Computed values

[TM] Au3Cu3Pt2 (space group P2/m), P2/m order with 53% unlike pairs (remark: doubtful: it includes the strain energy of another functional's geometry): formation energy = -0.02 eV per atom
[PBEsol+D3(BJ)] 36H-SiC (space group P3m1): formation energy = -0.31 eV per atom; vs experimental value: SiC (cubic, beta, F-43m): formation enthalpy = -65.3 kJ/mol (298.15 K)
[HSE06] Al2CoCu (space group Cmme): formation energy = -0.28 eV per atom
[PET-OMat-S (machine-learned potential)] CuAg5 (space group Cmmm): formation energy = 0.05 eV per atom
[PBEsol] Sc5RhAg4 (space group P4/mmm): formation energy = -0.43 eV per atom
[MACE-MPA-0 (machine-learned potential)] NiAg (space group Pmma): formation energy = 0.28 eV per atom
[LAK] HfAgGe2 (space group P4/nmm): formation energy = -0.14 eV per atom
[LDA] Sn3TeSe5 (space group R3) (remark: doubtful: it includes the strain energy of another functional's geometry): formation energy = -0.28 eV per atom
[r2SCAN] LaLuO9Y4 (space group Cm): formation energy = -3.84 eV per atom
[r2SCAN+rVV10] Mo2VSe6 (space group C2/m): formation energy = -0.67 eV per atom
[HSE06] Mo2Zr5 (space group I4/mmm): formation energy = 0.06 eV per atom
[AM05] Co6FePd (space group Cmmm) (remark: doubtful: it includes the strain energy of another functional's geometry): formation energy = 0.06 eV per atom
[r2SCAN] Pt10TaTi (space group Pmmm): formation energy = -0.61 eV per atom
[BEEF-vdW] CGe13 (space group I-4m2) (remark: doubtful: it includes the strain energy of another functional's geometry): formation energy = 0.21 eV per atom
[r2SCAN] IrSbZr (space group P-62m): formation energy = -0.75 eV per atom
[MACE-MPA-0 (machine-learned potential)] La3LuMg2O8 (space group Amm2): formation energy = -3.27 eV per atom